a-Sn0.46Al0.32In0.22O1.73 | r2SCAN with HSE06's shift (remark: a learned potential made the glass) | refractive index (633 nm) 1.966
a-Si0.71B0.29 (2.442 g/cc) | r2SCAN+rVV10 (remark: a learned potential made the glass) | Young's modulus 148 GPa | mean coordination number (MCN) 4.40 | average bond distance 2.161 Å | formation energy 0.308 eV per atom | pressure (p) 0.19 GPa
amorphous Y51Zr29Lu12Ti8 oxide | DFT-r2SCAN (remark: a learned potential made the glass) | static dielectric constant 19.3
a-As26In17Se57 | r2SCAN+rVV10 (remark: a learned potential made the glass) | density 4.969 g/cm3 | Young's modulus 22.8 GPa | mean coordination number (MCN) 3.06 | average bond distance 2.589 Å | formation energy -0.256 eV per atom